DFT results

## a single Ag adatom at a close-packed step of fcc Co(100)
transition-state theory on RPBE results
remark: the same calculation in r2SCAN+rVV10 missed its lab check on barriers
per-path rate constant for adatom hopping on the terrace at 25 °C: 8.9e+07 s⁻¹
per-path rate constant for adatom hopping on the terrace at 100 °C: 6.4e+08 s⁻¹
per-path rate constant for adatom hopping on the terrace at 250 °C: 6.1e+09 s⁻¹
per-path rate constant for adatom hopping on the terrace at 400 °C: 2.1e+10 s⁻¹

## Co monomer at a close-packed step on Pd(100)
transition-state theory on r2SCAN+rVV10 with PBEsol's prefactor results
remark: this method missed its lab check on barriers; the slab's magnetism may be an artefact
per-path rate constant for adatom hopping on the terrace at 25 °C: 0.00059 s⁻¹
per-path rate constant for adatom hopping on the terrace at 100 °C: 0.90 s⁻¹
per-path rate constant for adatom hopping on the terrace at 250 °C: 3800 s⁻¹
per-path rate constant for adatom hopping on the terrace at 400 °C: 400000 s⁻¹